Si(100)-2×1 with the dangling bond of every dimer atom saturated by one Cl, etch step (*Si)2(*SiCl)SiCl + H2O(g) + H2O(g) → (*Si)2(*SiCl)Si(OH) + HCl(g) + H2O(g) (H2O replacing Cl, with a second H2O as the proton's relay), cell area 1.18 nm² by r²SCAN+rVV10 -> change in supercell dipole along the outward surface normal, from the pre-reaction surface to the post-reaction surface free of gaseous products 0.09 e Å
a-SiO2 at a surface coverage of 4.1 OH/nm², reaction O-H* + WF6 → O-WF5* + HF (first ligand exchange), cell area 1.45 nm² by r²SCAN+rVV10 (remark: one patch of a glass that a learned potential made) -> Δμ_⊥ per cell after the step vs. the surface before it (positive outward, any gas product removed) -0.24 e Å
NH2/NH-terminated a-Si3N4 (4.3 NH2 nm⁻², 4.3 NH nm⁻²), etch step (*N)2(*NH)Si(NH2) + H2O(g) → (*N)(*NH)Si(NH2)(OH) + *NH (H2O breaking the Si-N back bond (to *N)), at the Si atom initially coordinated to four N atoms at 1.71, 1.71, 1.81 and 1.85 Å, breaking the 1.85 Å bond, 1.16 nm² supercell by r²SCAN+rVV10 (remark: its edge-sharing tetrahedra may be unusually reactive; one patch of a glass that a learned potential made; one site of one small amorphous model; the surface is metastable, as it has a lower form) -> change in the slab's outward dipole per simulation cell from the unreacted surface to the products before desorption -0.27 e Å